First-principles data

According to PET-OMAD-S (machine-learned potential), Sb4SeTe5 (C2/m) (-0.5% uniaxial strain along [100]) has an elastic strain energy of 0.063 meV atom⁻¹ and an axial stress under uniaxial loading (tensile positive) of -0.135 GPa.
At the PET-OMat-S (machine-learned potential) level, Cs2MnFeS4 (Imm2) (-3% biaxial strain in the (001) plane) (remark: not the ground state) shows an elastic strain energy of 5.335 meV atom⁻¹ and a mean biaxial stress (tension positive) of -1.074 GPa.
At the Tersoff (force field) level, Si7Ge (P-43m) (+2.4% equibiaxial strain in (001), other strain components zero) shows an elastic strain energy of 14.64 meV atom⁻¹ and a mean biaxial stress (tension positive) of 4.600 GPa.
According to PET-MAD-S 1.6 (machine-learned potential), Pb3STe2 (I4/mmm) (uniaxially strained by +1.2% along [001]) has an elastic strain energy of 1.364 meV atom⁻¹ and an axial stress under uniaxial loading (tensile positive) of 1.113 GPa.
According to PBE, InGaZnO4 (R3m) (-0.5% uniaxial strain along [11-20]) has an elastic strain energy of 0.169 meV atom⁻¹ and an axial stress under uniaxial loading (tensile positive) of -0.747 GPa.
At the PET-MAD-S 1.6 (machine-learned potential) level, TiCrAlC (P-3m1) (+1% isotropic strain within the (0001) plane) shows an elastic strain energy of 1.713 meV atom⁻¹ and a mean biaxial stress (tension positive) of 2.170 GPa.
According to CHGNet 0.3.0 (machine-learned potential), Bi2RuFeO6 (R3) (uniaxially strained by +0.8% along [0001]) has an elastic strain energy of 0.119 meV atom⁻¹ and an axial stress under uniaxial loading (tensile positive) of 0.364 GPa.
According to PBE, TiSn3S7Te (R3m) (-1.5% biaxial strain in the (0001) plane) has an elastic strain energy of 2.470 meV atom⁻¹ and a mean biaxial stress (tension positive) of -1.030 GPa.